First-principles data

| crystal | space group | system | method | remark | result |
|---|---|---|---|---|---|
| barium nickel oxide BaNiO₂ | Cmcm | C_O defect, in the growth environment that most promotes this defect | r2SCAN with HSE06 band edges | further charges may be stable | E_form at the VBM (q = 0) 4.46 eV; E_form at the VBM (q = -1) 6.05 eV |
| MgP₄ (magnesium tetraphosphide) | P2₁/c | V_P defect, at (0.4, 0.61, 0.1), Wyckoff 4e, for the growth condition that minimizes the defect's E_f | r2SCAN with HSE06 band edges | - | E_form at the VBM (q = +1) 1.10 eV; E_form at the VBM (q = 0) 1.73 eV; E_form at the VBM (q = -1) 2.60 eV |
| zinc zirconium niobium oxide ZnZrNb₂O₈ | P2 | N_O defect, 2e site (0.28, 0.8, 0.81) | r2SCAN with HSE06 band edges | further charges may be stable | emission bandwidth at 300 K for electron capture by a center of charge 0 0.68 eV |
| (101) SnBrCl surface | Pnma | top layer 2 Br, then Sn | r2SCAN+rVV10 | - | perpendicular relaxation of the outermost bromine atoms away from the slab's central plane 0.07 Å |
| ordered Hf₀.₂₅Ti₀.₇₅O₂ | P-1 | V_O defect, 2i position, fractional coordinates 0.42, 0.63, 0.65 | DD-RSH-CAM | further charges may be stable | (+2/+1) charge transition level above the VBM 3.56 eV; (+2/+1) charge transition level below the CBM 1.30 eV |
| Ca₄P₆O₁₉ | P-1 | Na_Ca defect, 2i position, fractional coordinates 0.19, 0.01, 0.63 | r2SCAN with HSE06 band edges | further charges may be stable | no. of unpaired electrons for defect charge 0 1; no. of unpaired electrons for defect charge -1 0.00 |
| NbP2S8 | P-4n2 | (001) surface, ending in S over 2 S, P and S | r²SCAN | - | calculated surface electronic gap 1.62 eV |
| (001) perovskite lanthanum indate surface | - | top layer O, then 2 O and La, from the bulk band edges | r²SCAN | - | E_vac − E_VBM 5.58 eV |
| ordered Cd₀.₁₂₅Zn₀.₈₇₅Se | F-43m | Fe_Zn defect, Wyckoff position 24g (0.0, 0.25, 0.25) | r2SCAN with HSE06 band edges | - | 0–0 transition energy for electron capture starting from charge state +1 1.47 eV; lattice relaxation energy for electron capture by the +1 charge state 0.20 eV; mean phonon energy ħω for electron capture at q = +1 24 meV; lower limit of the Huang-Rhys parameter for electron capture at q = +1 8.3; configuration-coordinate crossing-point barrier for electron capture by the +1 charge state 2.01 eV; luminescence band maximum for radiative capture of an electron by the defect with charge +1 1.27 eV |
| yttrium bismuth oxide YBiO₃ | Pnma | (001) facet, top layer 2 O, then O, from the bulk band edges | r²SCAN | - | electron affinity (EA) 1.53 eV |
| vanadium telluride V₂Te₃ | C2/m | (20-1) facet, top layer Te, then Te and Te, from the bulk band edges | HSE06 | - | electron affinity (EA) 4.85 eV |
| geikielite (magnesium metatitanate) | R-3 | electron self-trapping | r²SCAN | - | trapping energy 0.71 eV; trap level below the conduction band edge 1.69 eV; structural distortion energy ΔE_dist 0.98 eV; migration barrier 0.08 eV |